DFT results

[GGA-PBEsol] orthorhombic V₂Cu₂O₇ [Fdd2, No. 43], (010)-oriented surface, d_slab = 10.2 Å (remark: not the ground state): vacuum work function = 6.45 eV
[r²SCAN] Ir3CuAl4 [P4/mmm], (110) surface, 4.2 Å film: vacuum work function = 4.96 eV
[TASK] tetragonal Al₂CuPt₃ [P4/mmm, No. 123], (110)-oriented surface, d_slab = 4.0 Å: vacuum work function = 4.53 eV
[HSE03] Pt2Au3Ag2 [C2/m], (100) surface, 9.5 Å film: vacuum work function = 5.25 eV
[r²SCAN] trigonal In₂Pd₂Sc [P3̄m1, No. 164], (0001)-oriented surface, d_slab = 10.9 Å: vacuum work function = 4.07 eV
[HSE12s] tetragonal Mo₄BSi [P4/mcc, No. 124], (110)-oriented surface, d_slab = 8.1 Å: vacuum work function = 4.17 eV
[HSE] hexagonal Nb₂YB₆ [P6/mmm, No. 191], (101̄0)-oriented surface, d_slab = 4.7 Å: vacuum work function = 4.86 eV
[HSE] RhSr₆Sb₂, thin film exposing the (101̄0) face, approximately 8 Å thick, indexed in the ordered unit cell, with Na on the outermost Sr sites (remark: doubtful): vacuum work function = 2.42 eV